Calculated properties

* Nb₂N [P3̄1m, #162], Sc impurity, Δμi ≤ 0 and vacancy E_f ≥ 0 as the only bounds on the rich limits, no limits from other compounds: r2SCAN (remark: this method missed its lab check) equilibrium activation energy for diffusion by the Nb vacancy mechanism, relative to its most stable site (Nb-rich limit) 6.13 eV, equilibrium activation energy Q for diffusion via Nb vacancies in the N-rich limit, measured from its lowest-energy site 4.55 eV